Computed values

compound  space group  case  functional  remark  core-level C 1s binding-energy shift (relative to C on Al's site at charge +1) [eV]  final-state (screening) part of the C 1s shift (relative to C on Al's site at charge +1) [eV]
alpha-alumina  R$\bar{3}$c  O$_{i}$-C$_{Al}$ complex, charge +1, atom: C with 4 O at 1.38 to 1.42 Å, part of the defect  r²SCAN ΔSCF  such values missed their lab check; less sure, as charge may have moved towards the hole  0.14  0.10